Simulation summary

tetragonal cadmium indium selenide (CdIn₂Se₄) [No. 121], (101) surface, 10.6 Å film by optB86b-vdW (remark: doubtful: it includes the strain energy of another functional's geometry) => surface energy 0.57 J/m2